Simulation summary

## purple plague (space group Fm-3m, No. 225), interstitial nitrogen diffusion
PBEsol + harmonic transition-state theory on rescaled r²SCAN geometries and vibrations results
remark: not checked against measurements
log₁₀[D(100 °C)/(m² s⁻¹)]: -11.5
log₁₀[D(400 °C)/(m² s⁻¹)]: -9.5
log₁₀[D(800 °C)/(m² s⁻¹)]: -8.6
diffusion Ea (local Arrhenius slope, 400 °C): 0.33 eV
log10 D0 (D0 in m²/s, T = 400 °C): -7.0